Calculated properties

HSE06 hybrid DFT run on 4H-silicon carbide, vacancy-vacancy pair (V_C–V_C), 4H polytype, charge +1, spin 1/2, on the hexagonal site of C and the quasi-cubic site of C, about Cs symmetry, nucleus: C with 4 Si at 1.88 to 1.89 Å, 4.69 Å from the atom with the most spin, mean of 2 alike finished: A(¹³C) principal value (smallest in magnitude) = 5.22 MHz, ¹³C hyperfine principal value A2 (intermediate in magnitude) = 5.28 MHz, ¹³C hyperfine principal value Azz (largest in magnitude) = 8.71 MHz, core-polarization correction to the ¹³C Fermi-contact hyperfine coupling = -1.10 MHz